Q: What does rev-vdW-DF2 give for C$_2$H$_4$ adsorbed on the clean Mo(110) surface (coverage 0.89 per nm², intact) (remark: at best metastable, as a reacted form is lower in r2SCAN+rVV10)?
A: The shortest bond from adsorbate C to surface Mo is 2.19 Å.